- Si2H6 adsorbed on Si-terminated TaSi2(10-12) precovered with 17.7 Ta per nm², 1.53 nm² cell: rev-vdW-DF2 (remark: an adsorbed state may be short-lived; it may split as it lands; the layer has a lower arrangement that the search missed) shortest interfacial Si–Ta bond, adsorbate Si to surface Ta 2.58 Å, shortest interfacial H–Ta bond, adsorbate H to surface Ta 2.02 Å, d_max(Si-H) within the adsorbate 1.84 Å, silicon–silicon bond length in the adsorbate 2.35 Å